DFT results

HISS run on Ir2 Pb1 Y5 (Fmmm), neutral vacancy on the Ir sublattice (V(Ir)) (site 2 of 2), 32-atom supercell finished: mean density of states in a window of roughly ±0.4 eV centred on EF = 0.722 states/eV per atom
DFT (PBEsol) run on RhCo4 (I4/mmm), (110) surface, 3.6 Å film finished: mean density of states in a window of roughly ±0.2 eV centred on EF = 1.415 states/eV per atom, electron spin polarization in an energy window around EF = -49.51 %, maximum atom-resolved spin moment = 1.879 Bohr magnetons
RS-DDH run on Br5 Cl1 Cs2 Ge1 (I4mm) (remark: doubtful) finished: calculated largest energy gap near the Fermi level = 3.006 eV
hybrid DFT (HSE06) run on Sc3Pd2Al3Ga (P-6) finished: mean density of states in a window of roughly ±0.4 eV centred on EF = 0.461 states/eV per atom
optPBE-vdW run on Cu2 Ga1 Y2 (Cmmm), (110) face, 3.9 Å slab finished: vacuum work function = 3.2 eV
PBEsol+DMFT run on Nb1 Os6 W1 (P-3m1) finished: largest long-lived d-shell local moment in the paramagnetic state = 0.000 Bohr magnetons, highest instantaneous on-site magnetic moment of the d electrons = 1.704 Bohr magnetons, m*/m_band = 1.008
DFT (r2SCAN) run on Co1 I4 Rb2 (P2_1/m), neutral native Co interstitial (Co(i)), 28-atom supercell finished: maximum host-atom displacement = 0.556 Å
PET-OMAD-S (machine-learned potential) run on SrHg2InSb (C2/m) finished: Debye temperature from elastic wave velocities = 150.0 K